CrPb2O5 in C2/m, -0.8% uniaxial strain along [100]; PET-MAD-S 1.6 (machine-learned potential); energy relative to the unstrained cell: 0.223 meV/atom; uniaxial stress, positive in tension: -0.540 GPa
Cu1 In2 in Fm-3m; DFT (PBEsol); density: 7.929 g/cm³; mean distance to the nearest neighbour: 2.712 Å; lattice constant a: 6.263 Å; mean distance from the In site to its 4 nearest neighbours: 2.712 Å
ordered Ge0.5Si0.5O2 in Cmmm, +3.38% shear strain between [001] and [100]; MACE-MPA-0+D3(BJ) (machine-learned potential); energy relative to the unstrained cell: 6.872 meV/atom; shear stress: 7.462 GPa
MoS3, sheet, -0.5% biaxial strain in its plane; DFT (PBEsol) (remark: doubtful: the cell may not be fully relaxed); mean distance to the nearest neighbour: 2.187 Å; height between the outermost atoms: 6.178 Å; shortest distance from S to its first shell of neighbours: 2.097 Å; longest distance from S to its first shell of neighbours: 2.467 Å
Ge2 S5 Sb1 V1 in P3m1; r²SCAN+rVV10; largest spin moment on one atom: 2.090 μB
Al1 N3 Sc2 in P4/mmm; AM05 (remark: doubtful: it includes the strain energy of another functional's geometry); energy of formation: -1.9 eV per atom
C1 N2 Ta2 W1 in Amm2; PET-MAD-S 1.6 (machine-learned potential); lowest optical phonon at the zone centre (negative if imaginary): 142.3 cm⁻¹
C1 Hf1 N4 Zr4 in Imm2; SCAN; density of states within about 0.2 eV of the Fermi level: 0.300 states/eV per atom